Ge$_{\mathrm{Se}}$ in ordered Mg$_{0.125}$Zn$_{0.875}$Se in F$\bar{4}$3m, No. 216 (ordered-alloy host, Wyckoff position 16e, coordinated by 4 Zn atoms (mean bond length 2.47 Å)) was studied in r2SCAN meta-GGA, where its distance from the Ge atom to its nearest neighbour, Se (charge +4) equals 2.57 Å, its displacement of the Ge atom from the lattice site (charge +4) equals 1.98 Å, its distance from the Ge atom to its nearest neighbour, Zn (charge -1) equals 2.35 Å, its displacement of the Ge atom from the lattice site (charge -1) equals 0.07 Å, its distance from the Ge atom to its nearest neighbour, Zn (charge -2) equals 2.32 Å and its displacement of the Ge atom from the lattice site (charge -2) equals 0.04 Å.